{"compound": "Au8Ge3Bi3", "space_group": "C2/m, no. 12", "method": "r²SCAN", "nearest neighbours (Au–Ge) [Å]": 2.54, "nearest neighbours (Au–Bi) [Å]": 2.87}
{"compound": "BaLaAgTe2S", "space_group": "Cmcm", "method": "r2SCAN+rVV10", "gap slope with pressure [meV/GPa]": -61.2, "theoretical gap slope with log volume [eV]": 2.73, "theoretical least direct gap slope with log volume [eV]": 1.68, "hydrostatic bulk modulus [GPa]": 44.6}
{"compound": "Fr3AlGe2O7", "space_group": "C2/c, no. 15", "method": "r²SCAN", "quadrupole coupling size (Ge) [MHz]": 42.1, "highest NQR line (Ge) [MHz]": 6.84}
{"compound": "BaRhIn6", "space_group": "P4/mmm, no. 123", "method": "r²SCAN", "permittivity at 633 nm (ε1)": -3.3, "permittivity at 633 nm (ε2)": 21}